First-principles data

DFT-r2SCAN predicts that molybdenum impurity atoms dissolved in Nb4N3 (I4/mmm) (rich limits from the elemental reference phases or the onset of spontaneous vacancy formation, neglecting secondary compound phases) (remark: this method missed its lab check) has an equilibrium activation energy for diffusion by the Nb vacancy mechanism, relative to its most stable site (Nb-rich limit) of 5.16 eV and an activation energy for Nb-vacancy-mediated diffusion at equilibrium under N-rich conditions, referenced to the most stable site of 3.53 eV.